Calculated properties

monoclinic hafnium oxide, Sn_{Hf}-Sc_{Hf} complex, charge 0, spin 1/2, about C1 symmetry, nucleus: O with 3 Hf at 2.03 to 2.16 Å, 2.78 Å from the atom with the most spin / HSE06 / ¹⁷O A-tensor eigenvalue of smallest magnitude: 0.40 MHz / intermediate-magnitude principal value of the ¹⁷O hyperfine tensor: 0.79 MHz / largest-magnitude principal value of the ¹⁷O hyperfine tensor: -24.7 MHz / core-polarization contribution to the ¹⁷O isotropic hyperfine coupling constant: 7.05 MHz